| Compound | Symmetry | System | Functional | Remark | Result |
|---|---|---|---|---|---|
| Ta₂TiC₃ | P-3m1 | V_Ti× center, 48-site supercell | HSE06 | - | density of states within about 0.4 eV of the Fermi level 0.213 states/eV per atom |
| AgCu₃Al₃ | R3m | Sn_Al center (next to 3 Ag and 9 Al), 16.7% Sn doping | LDA | - | density of states within about 0.4 eV of the Fermi level 0.314 states/eV per atom |
| TaWGeSi₃ | P4mm | - | HSEsol+SOC | - | density of states within about 0.4 eV of the Fermi level 0.190 states/eV per atom |
| CaTiNbIr2 | I-4m2 | neutral Ca vacancy, 25-atom cell | r²SCAN | - | density of states within about 0.4 eV of the Fermi level 0.661 states/eV per atom |
| Ti3SiGe2 | P63/mmc | Nb substituting for Ti (next to 6 Ge), 1 in 18 | PBEsol | - | density of states within about 0.4 eV of the Fermi level 0.429 states/eV per atom |
| CV₂ | P-3m1 | Zr_V center, 1 out of 18 | r2SCAN+rVV10 | - | density of states within about 0.4 eV of the Fermi level 0.567 states/eV per atom |
| SnSi₃CGe₃ | Pm | - | r²SCAN | - | density of states within about 0.4 eV of the Fermi level 0.062 states/eV per atom |
| RuIr2Co | I-4m2 | - | r2SCAN+rVV10 | - | density of states within about 0.4 eV of the Fermi level 1.171 states/eV per atom |
| Sc₆IrTe₂ | P31m | P_Te center, 1 out of 12 | PBEsol | - | density of states within about 0.4 eV of the Fermi level 0.998 states/eV per atom |
| La₂PdAs₂ | P6₃/mmc | - | HISS | - | density of states within about 0.4 eV of the Fermi level 0.131 states/eV per atom |
| Y₄CoIrPd | P2/m | - | HISS | - | density of states within about 0.4 eV of the Fermi level 0.414 states/eV per atom; energy of mixing from Y4Ir2Pd and Y4Co2Pd in the R-3m structure 2.950 meV/atom |
| La₃N₂S | P-3m1 | - | r²SCAN | - | density of states within about 0.4 eV of the Fermi level 0.264 states/eV per atom |
| Ti₄Al₅ | I4/mmm | Heᵢ× center, 27-site supercell | r2SCAN+rVV10 | - | density of states within about 0.4 eV of the Fermi level 0.636 states/eV per atom |
| Y₆Si₂SbTe₃ | P-1 | - | LDA | - | density of states within about 0.4 eV of the Fermi level 0.252 states/eV per atom |
| Mo3Ru | Pm-3n | Co substituting for Ru, 12.5% Co | PBEsol | - | density of states within about 0.4 eV of the Fermi level 1.087 states/eV per atom; spin polarisation near the Fermi level -0.99 %; net spin moment of the cell 1.427 μB; largest spin moment on one atom 0.822 μB |
| PtPd₁₂Bi₃ | P4/mmm | Pt_Pd× center (site 3 of 5), 32-site supercell | PBEsol | - | density of states within about 0.4 eV of the Fermi level 0.796 states/eV per atom |
| V₂Al₃ | C2/m | Ge_Al center (14-fold site), 16.7% Ge doping | HSE06 | doubtful: the average over energy may be far from the value at the Fermi level itself, and can even change the other way | density of states within about 0.4 eV of the Fermi level 0.255 states/eV per atom |
| D022 NbAl₃ | - | Pd_Nb center, 1 out of 9 | PBEsol | - | density of states within about 0.4 eV of the Fermi level 0.202 states/eV per atom |
| Ti₈C₅ | R-3m | Ga_Ti center (3-fold site), 1 out of 16 | r²SCAN | - | density of states within about 0.4 eV of the Fermi level 0.449 states/eV per atom |
| AlGa | Amm2 | - | PBEsol | - | density of states within about 0.4 eV of the Fermi level 0.379 states/eV per atom |
| Sc₆In₂O | Fm-3m | Si_In center, 1 out of 8 | PBEsol | - | density of states within about 0.4 eV of the Fermi level 1.009 states/eV per atom |
| Zr₂N₂Te | P-3m1 | - | BEEF-vdW | - | density of states within about 0.4 eV of the Fermi level 0.123 states/eV per atom |
| Ba₃Zn₂Sn₂ | C2/m | Hg_Zn center, 1 out of 8 | r²SCAN | - | density of states within about 0.4 eV of the Fermi level 0.552 states/eV per atom |
| La₅Au | P4/mmm | - | MS0 | - | density of states within about 0.4 eV of the Fermi level 1.314 states/eV per atom |